Calculated properties

According to r2SCAN on HSE06 geometries, Ru$_{\mathrm{Ti}}$ in rutile titanium dioxide (P4$_{2}$/mnm) (charge +1, spin 3/2, about D2h symmetry, nucleus: Ti with 6 O at 1.90 to 2.00 Å, 3.01 Å from the atom with the most spin, mean of 2 alike) has a net spin on the atom (in its Voronoi cell) of 0.005 electrons.
According to PBEsol on HSE06 geometries, a Si dangling bond (backed by two N and one O) with B in place of the Si (charge 0; 4.0 Å into the amorphous Si4O5N2 from the interface; nearest its centre are B at 0.0 Å, O at 1.4 Å and N at 1.5 Å) in a stack of Si4O5N2 on Si(001) (remark: atoms' shifts narrowly missed their lab check; one small model of the interface) has an initial-state O 1s binding-energy shift caused by the defect (one atom 1.4 Å from the defect's centre) of 0.03 eV, an initial-state N 1s binding-energy shift caused by the defect (one atom 1.5 Å from the defect's centre, the lower in value of 2 sorts there) of 0.04 eV, an initial-state N 1s binding-energy shift caused by the defect (one atom 1.5 Å from the defect's centre, the higher in value of 2 sorts there) of 0.14 eV, an initial-state Si 2p binding-energy shift caused by the defect (one atom 2.2 Å from the defect's centre) of -0.05 eV, an initial-state Si 2p binding-energy shift caused by the defect (one atom 2.9 Å from the defect's centre) of 0.19 eV and an initial-state Si 2p binding-energy shift caused by the defect (one atom 3.0 Å from the defect's centre) of 0.02 eV.
At the transition-state theory with Eckart tunneling on r2SCAN-D4//ωB97X-D3(BJ) level, the homogeneous gas-phase protolytic reaction between SiCl(CH$_{3}$)$_{3}$ and CH$_{3}$SH producing Si(CH$_{3}$)$_{3}$(SCH$_{3}$) and HCl (remark: the same calculation in ωB97M-V missed its lab check on rates) shows a log10 of the rate constant in cm³ molecule⁻¹ s⁻¹ (100 °C, high-pressure limit) of -33.3, a log10 of the rate constant in cm³ molecule⁻¹ s⁻¹ (200 °C, high-pressure limit) of -29.3, a log10 of the rate constant in cm³ molecule⁻¹ s⁻¹ (300 °C, high-pressure limit) of -26.7 and a log10 of the rate constant in cm³ molecule⁻¹ s⁻¹ (400 °C, high-pressure limit) of -24.9.
According to r²SCAN, substitutional Zn on an Hf site near the amorphous HfO$_{2}$/amorphous InGa$_{3}$Zn$_{2}$O$_{8}$ interface (5.6 Å inside a-HfO$_{2}$ from interface #2, 7 oxygen neighbours, Fermi level at the amorphous InGa$_{3}$Zn$_{2}$O$_{8}$ VBM, relative to bulk hcp Zn and hcp Hf) (remark: one site in one model; includes a wider rearrangement of the stack; not checked against measurements) has a formation energy (charge -2) of 10.04 eV.
At the r2SCAN+rVV10//rev-vdW-DF2 level, an adlayer of AlCl on Rh(100) (1.16 nm² cell) (remark: not checked against measurements) shows a mean adsorption energy per adsorbate (negative if bound) (0.9 per nm²) of -4.38 eV, a mean adsorption energy per adsorbate (negative if bound) (6.9 per nm²) of -4.53 eV, a mean adsorption energy per adsorbate (negative if bound) (8.6 per nm²) of -4.45 eV, a mean adsorption energy per adsorbate (negative if bound) (10.3 per nm²) of -4.28 eV and a mean adsorption energy per adsorbate (negative if bound) (11.2 per nm²) of -4.04 eV.
At the HSE06-D3(BJ)//r2SCAN+rVV10 with a ωB97M-V cluster correction level, the etch step (*Ge)GeF3 + Br(g) → *Ge• + GeBrF3(g) (Br• breaking the last Ge-Ge back bond; once the site has reacted with 2 F2) on Ge(110) capped by a monolayer of F, one on each topmost Ge (periodic surface cell, 1.36 nm² in area) (remark: r2SCAN+rVV10 missed its lab check on barriers; other bonds change too; semilocal DFT tends to lower or remove radicals' barriers) shows a reverse barrier (from the adsorbed products) of 2.24 eV and an overall barrier (largest rise from any state to a later one, desorption included) of 0.49 eV.
According to LAK + Landauer transport, Zn at the Σ5 (310)[001] symmetric tilt boundary in body-centred cubic W (W-site substitution, solute areal density 6.3 nm⁻²) (remark: the same calculation in r2SCAN missed its lab check on pure metals' clean boundaries; the solute changed the boundary's structure; may not be converged) has a specific resistance added to the clean boundary's of 0.75 fΩ m², a specific resistance of 2.03 fΩ m², a mean electron reflection probability of 60.9 % and a Landauer conductance per area of 0.2993 ×10¹⁵ S/m².
According to a mean-field microkinetic model on rev-vdW-DF2 (worse than guessing on published processes), Ti(CH$_{3}$)Cl$_{3}$/SiHCl$_{3}$/H$_{2}$ thermal ALD of TiSi$_{2}$ on Si-terminated C49-TiSi$_{2}$(021) (a < c < b setting) (doses: 10 Pa for 2 s then 100 Pa for 10 s then 100 Pa for 10 s, with 5 s purges) (remark: this model missed its lab check; the model has no sink for the precursor's carbon, so any that stays limits growth; some by-products' volatility is assumed; saturation is unsure, as dense layers rebuild the surface; no growth of TiSi2, with solid C favoured; that may be false, as this functional puts deposition too far uphill; not yet steady) has a net Si growth per cycle (200 °C) of -0.19 atoms/nm² and a net Ti growth per cycle (200 °C) of -0.096 atoms/nm².
At the HSE06 level, a V_O defect in the vicinity of the interface between Al$_{2}$O$_{3}$ and the Ga-terminated (001) surface of GaAs (4.7 Å into the amorphous Al2O3 from interface 2, the lower cation-terminated (001) face of GaAs against Al2O3, at a site bonded to 4 Al) (remark: one site in one model; a metastable level; this method missed its lab check) shows a transition level above valence band of GaAs (+1/0) of 0.93 eV, a transition level below conduction band of GaAs (+1/0) of 0.32 eV, a transition level above valence band of amorphous Al2O3 (+1/0) of 3.67 eV and a transition level below conduction band of amorphous Al2O3 (+1/0) of 1.77 eV.
At the r²SCAN level, the Sn$_{\mathrm{Ge}}$–F$_{\mathrm{i}}$ pair in zincblende SiGe (F$\bar{4}$3m) (an ordered alloy, charge -1, C3v symmetry, local vibrational mode: the 2nd highest of 3, in a phonon gap) (remark: its lab check passed, but had no case like this; may depend on the cell's size and k-points) shows a harmonic wavenumber of 272 cm-1 and a harmonic wavenumber (³⁰Si in place of ²⁸Si at a Si 1.80 Å from the defect's F) of 268 cm-1.
At the HSE06 on r2SCAN geometries level, a Zn atom (bonded to 4 O at 1.96 to 2.12 Å) in amorphous In-Ga-Zn oxide (In:Ga:Zn = 2:3:1) (defect-free, quenched sample 7) (remark: such values missed their lab check; a learned potential made the glass; the sign means little, as η is near 1) shows a quadrupole coupling C_Q of ⁶⁷Zn of -25.9 MHz.
At the HSE06 level, Hg$_{\mathrm{Ge}}$ in rutile germanium dioxide (P4$_{2}$/mnm) (charge -1, spin 1/2, about D2h symmetry, nucleus: O with 2 Ge at 1.78 Å and 1 Hg at 2.15 Å, 2.15 Å from the atom with the most spin, mean of 2 alike) shows an isotropic ¹⁷O hyperfine coupling a of 14.5 MHz, an axial ¹⁷O hyperfine coupling b (A∥ = a + 2b) of 0.48 MHz, a quadrupole coupling eQVzz/h of ¹⁷O of 6.78 MHz, a field-gradient asymmetry η of 0.86, a net spin on the atom (in its Voronoi cell) of -0.009 electrons and a net s spin on the atom (in its PAW sphere) of -0.002 electrons.